Computed values

crystal & functional & remark & energy relative to the R-3m (form 1) structure [meV/atom] \\
\hline
diamond (C) & DFT (PBEsol) & doubtful: it includes the strain energy of another functional's geometry & 18.15 \\